formula & space group & functional & volume [Å³/atom] \\
\hline
LaZnGa & Imm2, #44 & DFT-LDA & 21.1 \\